Compound, Space group, System, Functional, Remark, Result
dissociative ionization of gaseous SbCl₃(OH₂) into SbCl₂(OH₂) + Cl⁺ + 2 e⁻ by electron impact, -, -, ωB97M-V//ωB97X-D3(BJ), not checked against measurements, thermochemical threshold E_th(0 K) 16.40 eV
OH-terminated α-Al₂O₃(0001) with a bridging-OH coverage of 15.3 per nm², -, "reaction O-H* + O-SiH2(NHtBu)* → (O)2SiH2* + tBuNH2 (later ligand exchange; following O-H* + SiH2(NHtBu)2 → O-SiH2(NHtBu)* + tBuNH2; the grafted Si is bonded to one O of the surface), in-plane supercell area 1.37 nm²", HSE06-D3(BJ)//r²SCAN+rVV10, r2SCAN+rVV10 missed its lab check on barriers; a higher saddle may lie on the way; the by-product is still bonded, activation energy of the reverse reaction starting from the adsorbed products 0.32 eV
Si (elemental silicon), "Fd3̄m, #227", "ordered alloy with oxygen at a site fraction x = 1/16 on the silicon sublattice, charge-neutral Si₁₅O supercell, space group Imm2, sheared along [112̄] on the (111) plane, all other stresses zero", HSE06 on r²SCAN geometries, "not checked against measurements; the cell distorts with no load, and only one orientation of that was followed; earlier instabilities weren't tested", ideal shear strength τ_max (estimated at the strain where the r2SCAN stress peaks) 7.93 GPa
"(Al, Ta) co-doped rutile TiO₂ with 1 Al and 1 Ta on Ti sites in 16 formula units", -, "lowest arrangement found, stress-free, space group Fmmm, the ideal rutile cell's axes a ≤ b", PBEsol on r²SCAN+rVV10 geometries, not checked against measurements, average Born effective charge of Al along the a axis 3.66 e; mean Born charge of aluminum in the b direction 3.66 e; mean cc component of the Born effective charge tensor of Al 3.91 e; average Born effective charge of O along the a axis -3.02 e; mean Born charge of oxygen in the b direction -3.02 e; mean cc component of the Born effective charge tensor of O -3.66 e
gaseous AlBr3(SMe2), -, name: tribromo(dimethyl sulfide)aluminium, binary-encounter-Bethe (BEB) theory on Hartree-Fock orbitals with an ωB97M-V threshold, not checked against measurements, Maxwellian electron-impact ionization rate coefficient at T_e = 2 eV 6e-16 m³/s; Maxwellian electron-impact ionization rate coefficient at T_e = 3 eV 5.2e-15 m³/s; Maxwellian electron-impact ionization rate coefficient at T_e = 5 eV 3.4e-14 m³/s; Maxwellian electron-impact ionization rate coefficient at T_e = 10 eV 1.7e-13 m³/s
InGaZnO₄ in the amorphous phase, -, "Zn atom (bonded to 4 O; 2.98 Å from the defect) at an O vacancy (charge +2; the missing O was bonded to 2 In and 2 Ga; nearest metals Ga at 2.2 Å, In at 2.3 Å, Ga at 2.3 Å, In at 2.7 Å and Zn at 3.0 Å)", HSE06 on r²SCAN geometries, such values missed their lab check; a learned potential made the glass; includes a lasting rearrangement of the glass, ⁶⁷Zn quadrupole coupling C_Q (eQV_zz/h) 35.0 MHz
amorphous In-Ga-Zn oxide (In:Ga:Zn = 4:2:3), -, "In atom (bonded to 5 O and 1 H; to 5 O without the defect; 2.03 Å from the defect) at interstitial H (charge -1; as H on metal; nearest metals In at 1.8 Å, In at 2.0 Å, Ga at 2.1 Å, In at 2.6 Å and In at 3.5 Å)", HSE06 on r²SCAN geometries, "such values missed their lab check, which had only other elements; a learned potential made the glass; usually not the lowest form at this charge", ¹¹⁵In quadrupolar coupling constant C_Q 148 MHz
elementary step CH₂CCH* + * → CHCCH* + H* on Mo(110), -, -, harmonic transition-state theory on optB88-vdW//rev-vdW-DF2, the same calculation in rev-vdW-DF2 missed its lab check on barriers, "log10 of the forward rate coefficient in s⁻¹ at 200 °C 5.9; log10 of the forward rate coefficient in s⁻¹ at 300 °C 7.1; log10 of the forward rate coefficient in s⁻¹ at 400 °C 8.0; common logarithm of the rate constant of the back reaction in s⁻¹ per site, at 300 °C and unit coverages 4.0"